DFT results

Hf$_{3}$Au$_{2}$In$_{3}$ in No. 189; r²SCAN; ρλ along the worst axis: 30.9 ×10⁻¹⁶ Ω m²